Calculated properties

HSE12 gives a slab model of the (100) surface of Pd₄AgSn (about 8 Å thick, orientation given in the ordered crystal's axes, with nickel in place of the outermost palladium) a total magnetic moment per atom of 0.34 μ_B/atom.
DFT-PBEsol predicts that Mn3Co2Ge3 (P63/mcm) has a total magnetic moment per atom of 1.14 μ_B/atom.
mBEEF gives a (110) film of Co4Ni (about 8 Å thick ({210} on the underlying cubic axes)) a total magnetic moment per atom of 1.66 μ_B/atom.
HISS gives the (110) surface of NiAsO4 (I41md) (13.2 Å film) a total magnetic moment per atom of 0.17 μ_B/atom.